Calculated properties

Compound & Space group & Case & expt. & Theory & Remark & Result \\
\hline
Y₃Pt₈Cu & Cm, no. 8 & neutral Y-on-Pt antisite (Y_Pt) (site 1 of 4), 36-atom simulation cell & - & hybrid DFT (HSE06) & - & near-Fermi-level density of states (DOS, window half-width ≈ 0.4 eV) 0.387 states/eV per atom \\
MnFe₄ & I4/mmm, no. 139 & (001) facet, 7.0 Å thick film & - & PBEsol+SOC & - & magnetic moment per atom 2.26 μB/atom \\
Nb₄Co₅NiAl₂ & Amm2, no. 38 & - & - & r2SCAN+rVV10 & doubtful: the cell and its end members may not have kept one structure & mixing energy relative to Nb₂Co₃Al and Nb₂Ni₃Al in the P63/mmc structure -3.791 meV atom⁻¹ \\
Tl₅In₃Te₄ & P3m1, no. 156 & - & - & WC & - & theoretical band gap 0.00 eV \\
La₄Al₃O₁₀ & I4/mmm, no. 139 & C substitutional on O (C_O) (site 3 of 4), 10% C substitution & - & DFT (LDA) & - & near-Fermi-level density of states (DOS, window half-width ≈ 0.4 eV) 0.178 states/eV per atom \\
AgSnSb & F-43m, no. 216 & (110) facet, 7.1 Å thick film & - & DFT (r2SCAN) & - & electron affinity (EA) 4.32 eV \\
rutile TiO2 & P42/mnm & - & band gap = 3.0 eV (rutile, bulk) & r2SCAN50 & - & theoretical largest E_g near the Fermi energy 6.989 eV; theoretical energy gap between occupied and unoccupied states 6.989 eV \\
In₆Bi₂SbSe₃ & C2/m, no. 12 & - & - & PET-MAD-S 1.6 (machine-learned potential) & doubtful: the cell and its end members may not have kept one structure & mixing energy relative to In₂SbSe and In₂BiSe in the P4/mmm structure -0.401 meV atom⁻¹ \\